## CaAg6Ga4 (P-6m2), Au substituting for Ag (10-fold site), 1 in 18
r2SCAN results
unit cell dimension a: 7.366 Å
lattice parameter c: 4.314 Å
average distance from the dopant site to its 10 nearest neighbors: 2.929 Å
per-atom volume change ΔV/V_0: -0.075 %

## AgAl₃As₂Se₂ (#115)
r2SCAN results
formation energy per atom: -0.67 eV/atom

## Sc₂AgSi₂ (#127), Zr(Sc), site fraction 1/12
PBEsol results
unit cell dimension a: 6.593 Å
lattice parameter c: 3.975 Å
average distance from the dopant site to its 15 nearest neighbors: 3.088 Å
per-atom volume change ΔV/V_0: -0.085 %

## Co2PtAl4 (C2/m)
PBEsol results
density of electronic states g(E) within roughly 0.4 eV on either side of the Fermi level: 0.415 states/eV per atom

## Ti₄Mo₅ (#69)
EAM (force field) results
volume per atom: 16.4 A^3/atom

## TaSn2S4Se2 (C2/m)
HSE06+D3(BJ) results
remark: doubtful: it includes the strain energy of another functional's geometry
formation energy per atom: -0.68 eV/atom

## Mg₂In₅Bi (#55), (1 0 0) face, thickness t = 16.9 Å
HSE06 results
remark: doubtful: it includes the strain energy of another functional's geometry
surface energy: 0.37 J m-2

## KVCl₆ (#216), (1 1 0) face, thickness t = 6.8 Å
r2SCAN results
ionisation energy: 7.47 eV

## AgAlS2 (Pna21), (100) surface, 13.2 Å film
PET-OMat-S (machine-learned potential) results
surface energy: 0.41 J m-2

## body-centered tetragonal Ga, (1 1 0) face, thickness t = 9.9 Å
PBEsol results
workfunction: 4.34 eV
observed: Ga (A11, Cmce): work function 4.16 eV (photoelectric)

## Cd₂Zn₂S₃Se (#160), In(Cd) (site 1 of 2), site fraction 1/8
AM05 results
remark: doubtful: it includes the strain energy of another functional's geometry
substitutional energy: 1.05 eV

## Mn₂TiSe₄ (#1), Sb(Se) (next to 3 Mn and 1 Ti), site fraction 1/20
PBEsol results
substitutional energy: 1.41 eV

## Ga₂Al₅N₇ (#12), O(N) (next to 5 Al and 1 Ga), 14.3% O-doped
LMBJ results
computed max. energy gap near E_F: 3.408 eV
computed energy gap between occupied and unoccupied states: 0.000 eV

## In₅GaP₄Sb₂ (#8), Sbᵢ⁰, 36-atom supercell
r2SCAN results
maximum host-atom displacement: 1.494 Å

## Y₃Ni₂Si₂ (#71), (1 0 0) face, thickness t = 10.0 Å
HSE06 results
density of electronic states g(E) within roughly 0.2 eV on either side of the Fermi level: 0.497 states/eV per atom

## Ru₅AuGa₆ (#71), (0 0 1) face, thickness t = 19.1 Å
PBEsol results
density of electronic states g(E) within roughly 0.2 eV on either side of the Fermi level: 0.620 states/eV per atom

## Ta₂Te₃ (#12), sheet, 1-layer
rVV10 results
formation energy per atom: -0.16 eV/atom

## BeCd₂ZnTe₄ (#8)
PBEsol results
hole conductivity effective mass (directional harmonic mean): 0.242 m_e

## SrRuRhP₂ (#119)
PET-MAD-S 1.6 (machine-learned potential) results
volume per atom: 18.8 A^3/atom

## NaFeP (P4/nmm), (101) surface, 9.8 Å film
r2SCAN+rVV10 results
workfunction: 3.84 eV

## Zr2InN, (11-20) film, about 10 Å thick (on the ordered crystal's own axes), with Bi for the outermost In
r2SCAN results
workfunction: 3.36 eV

## LaNiGa (#194), (112̄0) face, thickness t = 6.4 Å
HSE06 results
density of electronic states g(E) within roughly 0.2 eV on either side of the Fermi level: 0.838 states/eV per atom

## Zn₇Al (#139), (1 0 0) face, thickness t = 5.8 Å
PBEsol results
workfunction: 4.39 eV

## β-FeSi₂, W(Fe) (site 1 of 2), 6.25% W-doped
HSE06 results
computed max. energy gap near E_F: 0.826 eV
computed energy gap between occupied and unoccupied states: 0.826 eV
observed: undoped FeSi2 (β, Cmce): band gap 0.85 eV (direct, approximate)

## Cu₂Ga₆AsP₃Te₄ (#42)
HSE06 results
volume per atom: 24.0 A^3/atom

## ThNiAl (P-62m), (10-10) surface, 6.0 Å film
HISS+SOC results
computed VBM–CBM gap: 0.00 eV

## anosovite-type Ta₃N₅, Re(Ta) (site 2 of 2), site fraction 1/18
SevenNet-l3i5+D3(BJ) (machine-learned potential) results
substitutional energy: 3.90 eV

## Mn₄Ru₈SbAs₃ (#221)
PBEsol results
mixing energy relative to MnRu₂Sb and MnRu₂As in the Fm3̄m structure: 8.082 meV per atom

## Ta₂NbV₂N₅ (#156), v(N)⁰ (site 4 of 5), 40-atom supercell
r2SCAN results
remark: doubtful
average outward movement of the atoms coordinating the defect site: 0.029 Å
maximum host-atom displacement: 0.061 Å

## TiTe (#129), sheet, 2-layer
HSE06+D3(BJ) results
computed VBM–CBM gap: 0.00 eV

## LiRaFeF₆ (#149), (112̄0) face, thickness t = 5.3 Å
HSE06 results
magnetic moment: 0.56 Bohr magnetons per atom

## BaCaAu2 (Fm-3m), (110) surface, 10.7 Å film
LDA results
remark: doubtful
density of electronic states g(E) within roughly 0.2 eV on either side of the Fermi level: 0.651 states/eV per atom